Computed values

Crystal & Space group & System & Method & Volume [Å³ per atom] \\
\hline
Sn3Ge4Te7 & C2/m, no. 12 & -1.5% (010) biaxial strain & GGA-PBE & 28.9 \\